* gaseous In(CH3)3: HSE06-D3(BJ)//r2SCAN+rVV10 (remark: only r2SCAN+rVV10 has a lab check's verdict) E_dim per dimer (negative = bound) -0.36 eV
* gaseous AlF2(NMe2): r2SCAN+rVV10 E_dim per dimer (negative = bound) -3.12 eV
* gaseous Ga(NMe2)3: RPBE//r2SCAN+rVV10 (remark: only r2SCAN+rVV10 has a lab check's verdict) E_dim per dimer (negative = bound) -0.44 eV